{"formula": "hexagonal tantalum nitride (TaN)", "sg": "P-62m, hexagonal", "case": "palladium on the nitrogen site, rich limits set by the pure elements or spontaneous vacancies, ignoring other compounds", "xc": "RPBE on r2SCAN geometries", "remark": "not checked against measurements; may not be converged with the cell's size", "solution energy (Ta-rich, Pd from bulk Pd) [eV]": 5.15, "solution energy (N-rich, Pd from bulk Pd) [eV]": 7.11}
{"formula": "cubic tantalum carbide (TaC)", "sg": "Fm-3m, cubic", "case": "rhodium on the carbon site", "xc": "RPBE on r2SCAN geometries", "remark": "not checked against measurements", "solution energy (against bulk Rh and diamond) [eV]": 3.99}
{"formula": "amorphous-phase Zr2Al2O7", "case": "one N2 molecule, at one cell's lowest site, centred 1.53 Å from the nearest atom of the undisturbed glass, closest contact N to O 2.24 Å", "xc": "rev-vdW-DF2 on r2SCAN+rVV10 geometries", "remark": "not checked against measurements; a learned potential made the glass; bonds of the glass change; for the intact gas, which may also react with the glass", "solution energy (from the free gas, negative if bound) [eV]": 2.13}
{"formula": "hexagonal niobium disilicide (NbSi2)", "sg": "P6222, hexagonal", "case": "hafnium on the niobium site, rich limits set by the pure elements or spontaneous vacancies, ignoring other compounds", "xc": "r2SCAN", "remark": "not checked against measurements", "solution energy (Nb-rich, Hf from bulk Hf) [eV]": 0.21, "solution energy (Si-rich, Hf from bulk Hf) [eV]": -1.39}
{"formula": "amorphous Si3N4 with one added V atom", "case": "charge +2, Fermi level at mid-gap, mean over cells' lowest sites", "xc": "HSE06 on r2SCAN geometries", "remark": "not checked against measurements; a learned potential made the glass; the guest binds to a flaw of the glass in some cells", "solution energy (against a free V atom) [eV]": -3.75}
{"formula": "added Na atom in a-Ti42Si8N50", "case": "relaxed from the largest voids, mean over sites", "xc": "r2SCAN", "remark": "not checked against measurements; a learned potential made the glass", "solution energy (against bulk Na) [eV]": -0.24}
{"formula": "hexagonal niobium diboride (NbB2)", "sg": "P6/mmm, hexagonal", "case": "molybdenum on the niobium site", "xc": "PBEsol on r2SCAN geometries", "remark": "not checked against measurements", "solution energy (against bulk Mo and bulk Nb) [eV]": 1.39}
{"formula": "hexagonal tungsten carbide (WC)", "sg": "P-6m2, hexagonal", "case": "V_W–He complex, He next to 6 C and 8 W, including the vacancy's formation, He taken from He gas, removed W referred to the pure element", "xc": "RPBE on rescaled r2SCAN geometries", "remark": "not checked against measurements", "solution energy (without zero-point energy) [eV]": 7.63, "solution energy (with zero-point energy from r2SCAN) [eV]": 7.74}
{"formula": "added Mg atom in a-Si4O5N2", "case": "charge 0, mean over cells' lowest sites", "xc": "r2SCAN", "remark": "not checked against measurements; a learned potential made the glass", "solution energy (against bulk Mg) [eV]": -0.64, "solution energy (against a free Mg atom) [eV]": -2.35}
{"formula": "trigonal divanadium nitride (V2N)", "sg": "P-31m, trigonal", "case": "cadmium interstitial defect", "xc": "PBEsol on r2SCAN geometries", "remark": "not checked against measurements", "solution energy (against bulk Cd) [eV]": 7.57}
{"formula": "cubic nickel monoaluminide (NiAl)", "sg": "Pm-3m, cubic", "case": "bismuth on the aluminum site, rich limits set by the pure elements or spontaneous vacancies, ignoring other compounds", "xc": "PBEsol on r2SCAN geometries", "remark": "not checked against measurements", "solution energy (Ni-rich, Bi from bulk Bi) [eV]": 1.99, "solution energy (Al-rich, Bi from bulk Bi) [eV]": 3.11}
{"formula": "borosilicate glass with four B for every 15 Si, containing one interstitial Rh atom", "case": "charge 0, mean over cells' lowest sites", "xc": "r2SCAN", "remark": "not checked against measurements; the glass is a bond-switching model", "solution energy (against bulk Rh) [eV]": 3.90, "solution energy (against a free Rh atom) [eV]": -1.51}